First-principles data

Q: What does r2SCAN+rVV10 give for FeIK₂O₆ (Fm3̄m) (remark: not the ground state)?
A: The largest spin moment on one atom is 4.041 μB.